DFT results

Task: estimate the rVV10 result for triclinic C30H16N9 (P-1).
Answer: total magnetic moment per atom 0.02 μ_B/atom

Task: estimate the LDA result for rhombohedral Hf3Te8V (R-3m) (remark: doubtful).
Answer: total magnetic moment per atom 0.11 μ_B/atom